First-principles data

When layered hexagonal phase of AlN containing magnesium at 8.33% and silicon at 8.33% of the cation sites, constrained to stay flat (epitaxial constraint: wurtzite-phase (0001), biaxial strain -3%, single quasirandom configuration, Al$_{40}$Mg$_{4}$Si$_{4}$N$_{48}$) is calculated with HSE06 on r2SCAN+rVV10 geometries (remark: not checked against measurements), the energy relative to the wurtzite film is 662.0 meV per formula unit.
We ran optB88-vdW//rev-vdW-DF2 on IrCl(CO)$_{3}$(ads) on Cl-precovered Ir(111) with an Cl areal density of 6.8 × 10^14 cm⁻² (simulation cell of 1.03 nm² in the surface plane) (remark: the same calculation in rev-vdW-DF2 missed its lab check on clean surfaces) and found that its adsorption energy (negative if bound) is -1.72 eV.
When an O atom (bonded to 1 Ga and 3 Zn; 2.79 Å from the defect) at an O vacancy (charge +2; the missing O was bonded to 1 Ga and 3 Zn; nearest metals Ga at 1.8 Å, Zn at 2.0 Å, Zn at 2.3 Å, Zn at 2.5 Å and Ga at 2.9 Å) in amorphous In-Ga-Zn oxide (In:Ga:Zn = 1:1:4) is calculated with r2SCAN meta-GGA (remark: not checked against measurements; a learned potential made the glass; without the cell's charged background, about 0.2 eV higher per unit of positive charge; with the core hole its sign may differ), the initial-state O 1s binding-energy shift (relative to its element's mean in the defect-free film) is 0.58 eV and the initial-state O 1s binding-energy shift (relative to the same atom without the defect) is 0.44 eV.
When the Σ3 (111) symmetric tilt grain boundary about the [1$\bar{1}$0] axis in CsCl-type RuAl, with Mg substituting for Ru (GB solute coverage = 1.62 atoms nm⁻²) is calculated with PBEsol + Landauer transport (remark: the same calculation in r2SCAN missed its lab check on pure metals' clean boundaries; may not be converged), the specific resistance added to the clean boundary's is 0.090 fΩ m², the specific resistance is 1.59 fΩ m², the mean electron reflection probability is 68.7 % and the Landauer conductance per area is 0.4322 ×10¹⁵ S/m².
We ran r2SCAN + harmonic transition-state theory on N migration by the interstitial mechanism in Os (P63/mmc) (in the fastest direction, along [001], under 1 bar of N2, as if the solution stayed dilute and no compound formed) (remark: this method missed its lab check on diffusivities; reaching this path from the most stable site may cost more) and found that its log10 of the permeability in atoms/(m s) (100 °C) is -42.8, its log10 of the permeability in atoms/(m s) (400 °C) is -15.8 and its log10 of the permeability in atoms/(m s) (800 °C) is -3.2.
We ran B3LYP-D4/C-PCM with 12 explicit outer waters on [Cu(H$_{2}$PO$_{4}$)$_{2}$(H$_{2}$O)]− in water (trigonal planar, singlet, ligand bound by 2 phosphoryl O, protonated at phosphoryl O ×4; ligand, in any protonation state: phosphate) and found that its mean bond length from Cu to the ligand's phosphoryl O is 2.035 Å, its mean bond length from Cu to water is 2.052 Å, its number of hydrogen bonds donated to the outer waters is 4 and its number of hydrogen bonds accepted from the outer waters is 7.
We ran PBEsol on HSE06 geometries on a lithium–carbon defect pair (LiAl–CN) in wurtzite aluminum nitride (0 charge state, S = 1/2, symmetry close to Cs) (remark: this charge is never the stable one) and found that its net spin on all the Al atoms is 0.16 electrons, its net spin on all the C atoms is 0.52 electrons, its net spin on all the Li atoms is 0.00 electrons and its net spin on all the N atoms is 0.32 electrons.
When a surface O atom (bonded to H and Hf, and to Zr of the adsorbate; 0.1 Å below the adsorbate-free surface's top heavy atom) beside the adsorbed product of the step O-H* + Zr(NMe2)4 → O-Zr(NMe2)3* + HNMe2 on hydroxylated m-HfO$_{2}$($\bar{1}$11) surface with terminal OH, bridging OH and H$_{2}$O coverages of 2.3, 2.3 and 2.3 nm⁻² (at a coverage of 0.76/nm²) is calculated with HSE06 ΔSCF on r2SCAN+rVV10 geometries (remark: its lab check passed, but had no case like this; the product may have lower forms), the core-level O 1s binding energy (from the vacuum level of the adsorbate-free surface, calibrated to one measured line) is 536.53 eV and the core-level O 1s binding-energy shift (relative to the substrate's own line) is 1.81 eV.
When a C atom (in C6H18N3O3Ti; bonded to 3 H and N; one of 5 alike) of the adsorbed product of the step O-Ti(NMe2)3* + O3 → O-Ti(NMe2)2(NMeCH2-OOOH)* (earlier: Ti(NMe2)4 binds at O-H and loses NMe2 as HNMe2) on hydroxylated anatase TiO2(001), with 4.7 terminal OH per nm² (coverage 0.78 per nm²) is calculated with r2SCAN+rVV10 (remark: the real surface's full reconstruction is left out; the product may have lower forms), the shortest bond length C-H is 1.09 Å, the longest bond length C-H is 1.10 Å, the bond length C-N is 1.45 Å and the height above the adsorbate-free surface's top heavy atom is 3.6 Å.
When the reaction Ti(CH3NCH2)(N(CH3)2)3* → Ti(N(CH3)2)3* + CH3NCH2* on Si/Ti-terminated C54-TiSi2(131) (axes a < b < c) is calculated with r2SCAN+rVV10//rev-vdW-DF2 (remark: the same calculation in rev-vdW-DF2 missed its lab check), the activation barrier from the adsorbed reactant is 0.30 eV.
We ran HSE06 hybrid DFT on Pd on Ti's site in Pb2ZrTiO6 (R3m) and found that its distance from the Pd atom to its nearest neighbour, O (charge 0) is 1.98 Å, its displacement of the Pd atom from the lattice site (charge 0) is 0.17 Å, its distance from the Pd atom to its nearest neighbour, O (charge -1) is 2.01 Å, its displacement of the Pd atom from the lattice site (charge -1) is 0.14 Å, its distance from the Pd atom to its nearest neighbour, O (charge -2) is 2.16 Å and its displacement of the Pd atom from the lattice site (charge -2) is 0.08 Å.
When the reaction AlHMe2 → AlMe2* + H* (dissociative adsorption) on Co(0001) clean surface (0.84 nm² slab cell) is calculated with RPBE//r2SCAN+rVV10 (remark: not checked against measurements), the reaction energy (from the separated reactants to the product) is -1.32 eV and the reaction energy (from the separated reactants to the product, at the best site found) is -1.32 eV.
We ran harmonic transition-state theory on rev-vdW-DF2 on SiCl$_{2}$N(CH$_{3}$)$_{2}$* dissociation into N(CH$_{3}$)$_{2}$* and SiCl$_{2}$* on the Co/Si-terminated CoSi$_{2}$(110) surface (remark: this method missed its lab check on barriers) and found that its log10 of the forward rate constant in s⁻¹ (200 °C) is 6.4, its log10 of the forward rate constant in s⁻¹ (300 °C) is 7.6, its log10 of the forward rate constant in s⁻¹ (400 °C) is 8.4 and its log10 of the backward rate constant in s⁻¹ (300 °C, per site at unit coverages) is 6.4.
We ran r2SCAN meta-GGA on an O atom (bonded to 4 In; 2.67 Å from the defect) (the lower in shift of 2 such) at an O vacancy holding two H (charge 0; as two H on metals; the missing O was bonded to 3 In and 1 Ga; nearest metals In at 2.1 Å, Ga at 2.2 Å, In at 2.3 Å, In at 2.4 Å and In at 3.3 Å) in a-In-Ga-O (cation ratio In:Ga = 3:1) (remark: not checked against measurements; a learned potential made the glass; with the core hole its sign may differ) and found that its initial-state O 1s binding-energy shift (relative to its element's mean in the defect-free film) is -0.15 eV and its initial-state O 1s binding-energy shift (relative to the same atom without the defect) is 0.15 eV.
When the reaction Ru(cymene)(tmm)* → Ru(tmm)* + cymene* on Ru(0001) precovered with 7.5 O per nm² (1.59 nm² cell, cymene: p-cymene, tmm: trimethylenemethane) is calculated with RPBE//rev-vdW-DF2 (remark: the path may rise further; any barrier to entering the layer is left out; only an estimate, as no saddle converged), the energy of the transition state relative to the gas-phase reactant is 2.47 eV.
When polar orthorhombic (Pca21) HfO2 with Mg on 6.25% of the cation sites and Nb on 12.5% of the cation sites (stress-free, one quasi-random Hf26Nb4Mg2O64 cell) is calculated with r2SCAN meta-GGA, the mean static permittivity (at fixed strain) is 24.1, the static permittivity along the long axis a (at fixed strain) is 21.0, the static permittivity along b (at fixed strain) is 26.1 and the static permittivity along the polar axis c (at fixed strain) is 25.3.